First-principles data

1. monoclinic Ba₂LaTaO₆ (C2/m): LDA (remark: doubtful: it includes the strain energy of another functional's geometry) E_f -3.4 eV/atom
2. WMoN2 (Pmm2): RPBE E_f -0.2 eV/atom
3. monoclinic GeHf₅N₈ (Pm): MACE-MPA-0 (machine-learned potential) E_f -1.3 eV/atom
4. orthorhombic Y₂CoAsO₇ (Imma): PBE+U E_f -2.7 eV/atom
5. rhombohedral CdZnHf₂O₆ (R3): WC E_f -2.8 eV/atom
6. SnC (R3m): PBEsol E_f 0.8 eV/atom
7. orthorhombic SrAl₂HfO₆ (Imm2): r2SCAN (remark: doubtful: it includes the strain energy of another functional's geometry) E_f -3.4 eV/atom
8. rhombohedral Ni₅CuSe₆ (R-3): LDA E_f -0.2 eV/atom
9. CsCrS2O8 (P321): PBE+U E_f -2.1 eV/atom
10. ErYZnCd (F-43m): PET-OMat-S (machine-learned potential) E_f -0.3 eV/atom
11. Au3Ag5Sn8 (Pm): r2SCAN+SOC (remark: doubtful: it includes the strain energy of another functional's geometry) E_f 0.0 eV/atom
12. monoclinic InAl₃B₂N₆ (Cm): rev-vdW-DF2 E_f -0.8 eV/atom
13. tetragonal ZrCuSiAs (P4/nmm): LDA (remark: doubtful: it includes the strain energy of another functional's geometry) E_f -0.7 eV/atom
14. monoclinic CoAgNi₂Ge₄ (Pm): MACE-MPA-0 (machine-learned potential) E_f -0.1 eV/atom
15. hexagonal Mg₄PCl₅ (P-62m): WC E_f -1.5 eV/atom
16. orthorhombic Nb₂O₅ (Cmmm): PBEsol E_f -2.7 eV/atom; vs experiment: Nb2O5 (phase not stated): formation enthalpy -1901 kJ/mol (298 K)
17. monoclinic Tl₃AlGa₂S₃Se₃ (Cm): PET-MAD-S 1.6+D3(BJ) (machine-learned potential) E_f -0.5 eV/atom
18. zinc blende MoN: PBEsol E_f -0.2 eV/atom; vs experiment: MoN (phase not stated): formation enthalpy -70 kJ/mol
19. tetragonal ScCu₂ (I4/mmm): LAK (remark: doubtful: it includes the strain energy of another functional's geometry) E_f -0.2 eV/atom
20. tetragonal Cd₂HfSnO₆ (I4/m): vdW-DF-cx (remark: doubtful: it includes the strain energy of another functional's geometry) E_f -2.0 eV/atom
21. monoclinic HfSn₃S₇Se (Pm): SevenNet-0+D3(BJ) (machine-learned potential) E_f -0.8 eV/atom
22. tetragonal SrAl₂ZrO₆ (P4/mmm): RPBE (remark: doubtful: it includes the strain energy of another functional's geometry) E_f -2.6 eV/atom
23. Sr2TiPbO6 (I4/m): SevenNet-0+D3(BJ) (machine-learned potential) E_f -2.5 eV/atom
24. trigonal AlTa₅C₆ (P-3m1): PBEsol E_f -0.5 eV/atom